Simulation summary

The band of the Ge-Si stretch of SiH2 bonded to Cl and Ge (mixed with the motion of the slab's own bonds; one mode per cell) at the reacting site after the step SiH2Cl2(g) → SiH2Cl* + Cl* (at two bonded surface atoms (bare Ge and bare Ge)) on otherwise H-covered Si(110) (1.3 nm² cell) was studied in r2SCAN+rVV10 (remark: not checked against measurements; this method's intensities are noisy on Si and Ge, and weak ones by twofold or more; the product may have lower forms; less sure, as it couples to atoms that were held), where its infrared intensity (per cell, field normal to the surface) equals 0.1 km/mol. The band of the Si-O stretch of OH bonded to Si (mixed with the motion of the slab's own bonds; the lower in wavenumber of 2 such; one mode per cell) at the reacting site before the step O-H* + Si(nPr)Cl3 → O-Si(nPr)Cl2* + HCl on a-SiO2 (4.1 OH/nm²) (1.5 nm² cell) was studied in r2SCAN+rVV10 (remark: not checked against measurements; one small patch, and a learned potential made the glass; less sure, as it couples to atoms that were held), where its infrared intensity (per cell, field normal to the surface) equals 10 km/mol.